DFT results

* ZB InP, O_P-S_P associate, charge +1, spin 1/2, about Cs symmetry, nucleus: In with 4 P at 2.55 to 2.58 Å, 7.05 Å from the atom with the most spin, mean of 2 alike: PBEsol on HSE06 geometries (remark: this charge is never the stable one; the isotropic part lacks core polarization) Fermi contact hyperfine parameter a of ¹¹⁵In 71.4 MHz, b(¹¹⁵In) (A∥ = a + 2b) 2.47 MHz
* bixbyite In2O3, Ga_In-O_i associate, charge +1, spin 1/2, on the In site with 6 O at a mean 2.19 Å, about C1 symmetry, nucleus: In with 6 O at 2.13 to 2.24 Å, 4.7 Å from the atom with the most spin: r2SCAN on HSE06 geometries (remark: the isotropic part lacks core polarization) Fermi contact hyperfine parameter a of ¹¹⁵In -15.9 MHz, b(¹¹⁵In) (A∥ = a + 2b) 1.53 MHz